## surface reaction TiI₄* + AlH₃* ⟶ AlH₃I* + TiI₃* on the Al-terminated Al₃Ti(110) slab
RPBE//rev-vdW-DF2 results
remark: no saddle was found on the path
maximum energy along the proposed reaction path, relative to the separately adsorbed reactants: 0.71 eV

## amorphous SiO₂ bearing 4.1 OH groups per square nanometer, C atom (in C8H18N2W; bonded to 3 H and C; one of 6 alike) of the adsorbed product of the step O-H* + O-W(NtBu)2(NMe2)* → (O)2W(NtBu)2* + HNMe2 (earlier: W(NtBu)2(NMe2)2 binds at O-H and loses NMe2 as HNMe2), coverage 0.69 per nm²
PBEsol ΔSCF on r2SCAN+rVV10 geometries results
remark: its lab check passed, but had no case like this; one small patch, and a learned potential made the glass; the surface is metastable, as it has a lower form; the product may have lower forms
C 1s XPS binding energy referred to the vacuum level of the surface before adsorption and calibrated to a single measured peak: 289.80 eV

## beta-silicon nitride, Oᵢ defect, charge 0, Cs symmetry, atom: the defect's O, with 1 N and 1 Si as neighbours
r²SCAN results
largest wavenumber from the one-atom partial Hessian (rest of the lattice frozen): 642 cm^-1
second-highest vibrational wavenumber from the single-atom partial Hessian (all other atoms frozen): 492 cm^-1
lowest principal Einstein frequency of the atom with the rest of the lattice held fixed: 314 cm^-1

## Ag_Cu in a-Cu₅₀Zr₅₀, mean over sites
r²SCAN results
remark: a learned potential made the glass
Bader charge on the Ag atom: -1.32 e
Bader atomic volume of Ag: 22.2 Å3
magnetic moment of Ag: 0.0 μ_B
nearest-neighbor distance of Ag: 2.59 Å

## an isolated pair of neutral Al and Pb atoms, lowest electronic state found, relative to the separate atoms
scalar-relativistic PBE0 results
remark: not checked against measurements; lacks spin-orbit coupling, which matters here
E_int at R = 1 Å: 134.8 eV
E_int at R = 1.1 Å: 86.92 eV
E_int at R = 1.2 Å: 57.13 eV
E_int at R = 1.3 Å: 38.10 eV
E_int at R = 1.4 Å: 25.56 eV
E_int at R = 1.5 Å: 17.08 eV

## C diffusion along the coincidence interface of Rh(111) with Al-terminated α-Al2O3(0001), matched at 3:1 surface cells, rotated by 30°, Al2O3 strained by -2.2% and -2.2%
GGA-PBEsol results
remark: the same calculation in r2SCAN missed its lab check; an idealized interface; the cell's two interfaces act on each other across the thin layer
relative energy of substitutional C, referenced to the most stable C state there: 0.44 eV
energy of the C interstitial relative to the lowest-energy C configuration there: 0.00 eV

## reduced-density amorphous InGaZnO₄ (ρ = 5.53 g cm⁻³), O atom (bonded to 1 In, 1 Ga and 1 Zn; to 2 In, 1 Ga and 1 Zn without the defect; 2.99 Å from the defect) at interstitial H (charge -1; as a hydroxyl; nearest metals Zn at 2.4 Å, Zn at 2.5 Å, Zn at 2.6 Å, In at 3.3 Å and Ga at 3.4 Å)
HSE06 on r2SCAN geometries results
remark: such values missed their lab check; a learned potential made the glass; it may ionize in a larger cell; metals trap two of the electrons, and in HSE06 such forms are almost never as stable as charge +1; includes a lasting rearrangement of the glass
¹⁷O QCC (C_Q): 2.63 MHz

## Al in place of one Si atom in the top plane of the Si-terminated hexagonal MoSi2(10-11) surface
r2SCAN+rVV10 on rescaled rev-vdW-DF2 geometries results
remark: the same calculation in rev-vdW-DF2 missed its lab check on pure metals
substitutional formation energy E_form (Al supplied by solid aluminum, Si removed to solid silicon): 0.19 eV
segregation energy relative to the equivalent site 4.5 Å below the surface (negative if this site is favored): 0.14 eV

## the gas-phase reaction La(SiMe3)Cl2 → LaCl2 + SiMe3
ωB97M(2)//PBE0-D3(BJ) results
remark: not checked against measurements
reaction enthalpy for bond cleavage at 298 K: 228.0 kJ/mol

## gas-phase transition state en route from MoOCl₃ and SiH₄ to the addition product MoH(SiH₃O)Cl₃, doublet path
ωB97X-D3(BJ) results
interatomic distance R(Si-H) of the cleaving bond: 1.79 Å
MBO of the breaking Si–H bond: 0.37
bond-forming Mo···H distance: 1.78 Å
Mo–H Mayer bond order (forming bond): 0.54
bond-forming Si···O distance: 1.97 Å
Si–O Mayer bond order (forming bond): 0.55

## a shorted capacitor of polar (Pca21) Hf0.5Zr0.5O2 (001) between O-ended RuO2(100) electrodes, 8 cation planes thick, ordered alloy, rutile RuO2 strained to fit the film, abrupt single-domain model, polarization counted from cubic fluorite, polarized from bottom to top, with one O vacancy in the outermost layer at the top interface, one per 79 Å², neutral cell
r2SCAN+rVV10 results
remark: not checked against measurements; the film became distorted at an interface
Bader electron transfer from the defect to the bottom electrode atoms: 0.13
net electrons gained by the top electrode's host atoms from the defect (QTAIM): 0.65

## amorphous In-Ga-Zn oxide (In:Ga:Zn = 2:1:3), In atom (bonded to 6 O; 3.05 Å from the defect) at interstitial H (charge -1; as H on metal; nearest metals Zn at 1.7 Å, In at 2.0 Å, Zn at 3.0 Å, In at 3.0 Å and Zn at 3.5 Å)
r²SCAN results
remark: such values missed their lab check, which had only other elements; a learned potential made the glass; usually not the lowest form at this charge
nuclear quadrupole interaction constant C_Q(¹¹⁵In): -312 MHz
asymmetry ηQ of the quadrupole coupling tensor: 0.48

## the reaction C2H5* → C2H4* + H* on Ru/Si-terminated CsCl-type RuSi(110)
r2SCAN+rVV10//rev-vdW-DF2 results
remark: not checked against measurements
surface reaction energy ΔE, each adsorbate in its own cell: -0.10 eV

## platinum dialuminide (PtAl₂) in Fm-3m, fluorite-type structure, in shear on (001) along [100], other stresses relaxed
r²SCAN results
remark: past the first instability in r2SCAN
minimum acoustic wave modulus ρv_min² (9.6% shear strain): 4.8 GPa

## gas-phase reaction Rh(tfac)3 → Rh(tfac)2 + tfac, tfac: trifluoroacetylacetonato
PBE0-D3(BJ) results
remark: not checked against measurements
reaction enthalpy for bond cleavage at 298 K: 285.0 kJ/mol
reaction entropy change at 298 K, 1 bar: 238 J/(mol K)

## e + AlH(OH)₂ → H + Al(OH)₂+ + 2e (dissociative ionization, gas phase)
B2GP-PLYP-D3(BJ)//ωB97X-D3(BJ) results
remark: not checked against measurements; a structure keeps a stray imaginary mode
thermochemical threshold Eth(0 K): 10.81 eV

## gas-phase reaction MoO2HI → MoO2 + HI
transition-state theory on r2SCAN-D4//PBE0-D3(BJ) results
remark: not checked against measurements; the saddle lies below the separated products; the products need a change of spin
log10 k∞ (s⁻¹) at 200 °C: -17.6
log10 k∞ (s⁻¹) at 300 °C: -11.6
log10 k∞ (s⁻¹) at 400 °C: -7.3

## an N vacancy in a stack of amorphous HfO2 between TiN(001) electrodes, in the electrode's outer plane at interface 1, at a site bonded to 5 Ti, 8.6×10¹³ per cm²
r²SCAN results
remark: one site in one model; only its sign was checked against measurements
change in electron barrier height, ΔΦB,n (positive = higher EWF): -0.05 eV

## SiMe2Cl2 adsorbed on bare Ge(100), with buckled dimers (p(2×2)), coverage 0.78 per nm², reacted: split into SiC2H6Cl (on Ge) and Cl (on Ge), 1 Si-Cl bond opened
HSE06-D3//r2SCAN+rVV10 results
remark: the same calculation in r2SCAN+rVV10 missed its lab check; other products may be lower
reactive adsorption energy from the gas (negative if exothermic): -1.82 eV

## gas-phase dissociative electron attachment e⁻ + MoCp2(OMe) → MoCp(OMe)⁻ + Cp
r2SCAN-D4//ωB97X-D3(BJ) results
remark: not checked against measurements
thermochemical threshold Eth(0 K): 2.74 eV

## In-Ga-Zn oxide (amorphous, 10:1:1 metal atomic ratio), In atom (bonded to 5 O; 3.81 Å from the defect) at an O vacancy holding two H (charge 0; as two H on metals; the missing O was bonded to 3 In and 1 Zn; nearest metals In at 2.1 Å, In at 2.2 Å, Zn at 2.3 Å, In at 3.1 Å and In at 3.2 Å)
HSE06 on r2SCAN geometries results
remark: such values missed their lab check, which had only other elements; a learned potential made the glass
nuclear quadrupole interaction constant C_Q(¹¹⁵In): -145 MHz

## the gas-phase dissociation CF2ClI → CFClI + F
CCSD(T)//ωB97X-D3(BJ) results
remark: not checked against measurements
bond strength (BDE, 0 K): 4.79 eV

## amorphous In-Zn oxide (In:Zn = 1:5), In atom (bonded to 5 O; 3.91 Å from the defect) at interstitial H (charge -1; as H on metal; nearest metals Zn at 1.7 Å, Zn at 1.7 Å, In at 2.7 Å, In at 3.0 Å and Zn at 3.0 Å)
HSE06 on r2SCAN geometries results
remark: such values missed their lab check, which had only other elements; a learned potential made the glass; usually not the lowest form at this charge
nuclear quadrupole interaction constant C_Q(¹¹⁵In): 109 MHz

## gas-phase oxidative addition of NH₃ to RhCl₃ to form RhH(NH₂)Cl₃
transition-state theory with Eckart tunneling on r2SCAN-D4//ωB97X-D3(BJ) results
remark: the same calculation in ωB97M-V missed its lab check on rates; a ground state's spin is unsure; needs a change of spin, so may be far slower; may be far slower at low pressure; the pair may be trapped as a complex
log10(k∞/cm³ molecule⁻¹ s⁻¹) at 100 °C on the triplet surface: -13.4
log10(k∞/cm³ molecule⁻¹ s⁻¹) at 200 °C on the triplet surface: -13.3
log10(k∞/cm³ molecule⁻¹ s⁻¹) at 300 °C on the triplet surface: -13.1
log10(k∞/cm³ molecule⁻¹ s⁻¹) at 400 °C on the triplet surface: -13.0